DFT results

When Si3HfO8 in Pmmm is calculated with DFT (PBEsol), the mass density is 5.861 g/cm^3, the average nearest-neighbour interatomic distance is 1.816 Å, the cell length a is 2.820 Å, the b-axis lattice constant is 6.240 Å, the cell parameter along the c axis is 6.292 Å and the average nearest-neighbor distance around Si (CN = 6) is 1.842 Å.
We ran DFT (PBEsol) on AgCl5Cu2Li2 in C2/m and found that its mass density is 3.430 g/cm^3, its average nearest-neighbour interatomic distance is 2.323 Å, its cell length a is 13.10 Å, its b-axis lattice constant is 4.032 Å, its cell parameter along the c axis is 9.187 Å and its conventional unit cell angle β is 121.7 deg.
We ran DFT (PBEsol) on RuIr2NiAl4 in Pmmm and found that its mass density is 10.47 g/cm^3, its average nearest-neighbour interatomic distance is 2.548 Å, its cell length a is 2.962 Å, its b-axis lattice constant is 5.840 Å, its cell parameter along the c axis is 5.977 Å and its average nearest-neighbor distance around Ir (CN = 14) is 2.746 Å.
When C3HfN3Nb2Zr3 in P31m is calculated with DFT (PBE), the mass density is 8.287 g/cm^3, the average nearest-neighbour interatomic distance is 2.254 Å, the cell length a is 5.495 Å, the cell parameter along the c axis is 5.488 Å, the average nearest-neighbor distance around Hf (CN = 6) is 2.286 Å and the average nearest-neighbor distance around Nb (CN = 6) is 2.254 Å.
When SrPb2F6 in P-3m1 is calculated with DFT (PBEsol), the mass density is 6.800 g/cm^3, the average nearest-neighbour interatomic distance is 2.516 Å, the cell length a is 4.140 Å and the average nearest-neighbor distance around Pb (CN = 8) is 2.547 Å.
When CuAu-ordered GaAs0.5P0.5 in P-4m2 is calculated with DFT (PBEsol), the mass density is 4.776 g/cm^3, the average nearest-neighbour interatomic distance is 2.387 Å, the average nearest-neighbor distance around P (CN = 4) is 2.373 Å and the average nearest-neighbor distance around As (CN = 4) is 2.431 Å.
We ran DFT (PBE) on Ba2Hf4O12PbSn in Pmm2 and found that its mass density is 8.523 g/cm^3, its average nearest-neighbour interatomic distance is 2.164 Å, its cell length a is 5.898 Å, its b-axis lattice constant is 8.338 Å, its cell parameter along the c axis is 5.969 Å and its mean nearest-neighbor distance d_NN(Sn) is 2.244 Å.
We ran DFT (PBE) on Cd2CsF6Rb in Fm-3m and found that its mass density is 4.967 g/cm^3, its average nearest-neighbour interatomic distance is 2.454 Å, its cell length a is 9.066 Å, its average nearest-neighbor distance around Cs (CN = 12) is 3.205 Å and its average nearest-neighbor distance around Rb (CN = 12) is 3.205 Å.
When AlIn2N4Sc in Pmmm is calculated with DFT (PBE), the mass density is 6.372 g/cm^3, the average nearest-neighbour interatomic distance is 2.224 Å, the cell length a is 3.189 Å, the b-axis lattice constant is 4.587 Å, the cell parameter along the c axis is 6.372 Å and the average nearest-neighbor distance around Sc (CN = 6) is 2.322 Å.
When AlAsIn3P2Sb in Pmm2 is calculated with DFT (PBEsol), the mass density is 4.875 g/cm^3, the average nearest-neighbour interatomic distance is 2.521 Å, the cell length a is 4.250 Å, the b-axis lattice constant is 8.426 Å, the cell parameter along the c axis is 5.993 Å and the average nearest-neighbor distance around In (CN = 4) is 2.623 Å.
We ran PBE+D3(BJ) on Bi3SbTe6 in Pm and found that its mass density is 7.491 g/cm^3, its average nearest-neighbour interatomic distance is 3.061 Å, its cell length a is 7.548 Å, its b-axis lattice constant is 4.345 Å, its cell parameter along the c axis is 10.52 Å and its conventional unit cell angle β is 103.4 deg.
We ran DFT (PBEsol) on Ir3O8Sr2 in R-3m and found that its mass density is 8.107 g/cm^3, its average nearest-neighbour interatomic distance is 2.066 Å, its cell length a is 6.343 Å, its cell parameter along the c axis is 15.52 Å and its average nearest-neighbor distance around Sr (CN = 6) is 2.462 Å.
When C14 SrMg2 in P63/mmc is calculated with DFT (PBE), the mass density is 2.405 g/cm^3, the average nearest-neighbour interatomic distance is 3.368 Å, the cell length a is 6.482 Å, the cell parameter along the c axis is 10.34 Å and the average nearest-neighbor distance around Sr (CN = 16) is 3.813 Å. Experiment gives it a = 6.426, c = 10.473 Å (C14).
We ran DFT (PBE) on AsBiLi2O8Pd4 in P4mm and found that its mass density is 6.669 g/cm^3, its average nearest-neighbour interatomic distance is 2.000 Å, its cell length a is 6.922 Å, its cell parameter along the c axis is 4.424 Å, its average nearest-neighbor distance around Bi (CN = 4) is 2.276 Å and its average nearest-neighbor distance around As (CN = 4) is 2.000 Å.
When Al2Mg3N8Si3 in Pm is calculated with DFT (PBEsol), the mass density is 3.166 g/cm^3, the average nearest-neighbour interatomic distance is 1.813 Å, the cell length a is 5.557 Å, the b-axis lattice constant is 3.066 Å, the cell parameter along the c axis is 9.961 Å and the conventional unit cell angle β is 92.54 deg.
We ran DFT (PBEsol) on kesterite Cu2Se4SnZn and found that its mass density is 5.727 g/cm^3, its average nearest-neighbour interatomic distance is 2.423 Å, its cell length a is 5.666 Å, its cell parameter along the c axis is 11.32 Å and its average nearest-neighbor distance around Se (CN = 4) is 2.456 Å. When it is measured, the density is 5.67 g/cm³ and a = 5.681 Å (tetragonal).